Simulation summary

Calculations on SnZnO2 (P4mm) with RPBE yield an effective mass of electrons of 0.45 mₑ. With DFT (PBE), we obtain for Li₂ZnTiO₄ (lithium zinc titanium oxide) (P6̄m2, #187) (remark: doubtful) an effective mass of electrons of 0.95 mₑ. Calculations on La3BiO4Cl4 (I4mm) with vdW-DF-C09 yield an effective mass of electrons of 0.70 mₑ. With DFT (r2SCAN), we obtain for tetragonal SrSnO3 (I4/mcm) (+1.5% biaxial strain in the (100) plane) an effective mass of electrons of 0.30 mₑ. Calculations on Y2TaNbO8 (C2) (-0.75% biaxial strain in the (100) plane) with DFT-LDA (remark: doubtful) yield an effective mass of electrons of 1.92 mₑ. Calculations on La₂ScAlO₆ (lanthanum scandium aluminum oxide) (R3̄, #148) (+1.6% biaxial strain parallel to (0001), zero out-of-plane strain) with DFT (PBEsol) (remark: doubtful) yield an effective mass of electrons of 2.30 mₑ. With DFT (PBE), we obtain for HfMoO₅ (hafnium molybdenum oxide) (C2, #5) an effective mass of electrons of 2.10 mₑ. With DFT (r2SCAN), we obtain for thallium carbonate (C2/m, #12) (+4.5% biaxial strain parallel to (010), zero out-of-plane strain) (remark: doubtful) an effective mass of electrons of 0.78 mₑ.